compound & space group & method & remark & enthalpy of mixing ΔH$_{mix}$ from the P$\bar{4}$21m end members HfSnO$_4$ and HfSnS$_4$ [meV atom⁻¹] \\
\hline
HfSnS$_3$O & Cm, no. 8 & DFT (PBE) & doubtful: the cell and its end members may not have kept one structure & 30.74 \\
HfSnSO3 & Cm & DFT (r2SCAN) & doubtful: the cell and its end members may not have kept one structure & 124.5 \\